1. amorphous InGaZnO4, Ga atom (with a share of the trapped electrons; neighbours O at 1.96, 2.04, 2.10 and 2.20 Å; nearest metal In at 2.74 Å; 3.24 Å from the defect) at interstitial H (charge -1; as a hydroxyl; nearest metals Ga at 2.5 Å, Ga at 2.7 Å, In at 2.8 Å, Ga at 3.2 Å and Zn at 3.2 Å): HSE06 on r²SCAN geometries (remark: such values missed their lab check; a learned potential made the glass; it may ionize in a larger cell; metals trap two of the electrons, and in HSE06 such forms are almost never as stable as charge +1; includes a lasting rearrangement of the glass) ⁷¹Ga quadrupolar coupling constant C_Q -19.2 MHz, η_Q 0.20